crystal	space group	system	functional	magnetization M [μ_B/atom]
FeRhAl2	P4/mmm	-	DFT-HSE06	0.11
PtNi4	I4/m	+0.8% biaxial strain in the (001) plane	DFT-PBEsol	0.57
Fe6AlGe	P-6m2	spins ferromagnetic	DFT-HSE06	1.98
TiMoPt4Ag2	P-4m2	-	HISS	0.52